1. regular C-C bond with added H and OH near the interface of SiO2 on the polar faces of 4H-SiC (model 4), 1.1 Å into the 4H-SiC from interface 1, the Si face, (0001), of 4H-SiC against SiO2: HISS (remark: one site in one model; a lower structure may be missing; the passivant doesn't stay bonded at the defect; the defect moves or rebonds away from this site; its depth differs with its charge; the same calculation in HSE06 missed its lab check) Fermi level above the 4H-SiC VBM at which charge states 0 and -1 have equal formation energy 2.69 eV, Fermi level above the 4H-SiC VBM at which charge states -1 and -2 have equal formation energy 3.12 eV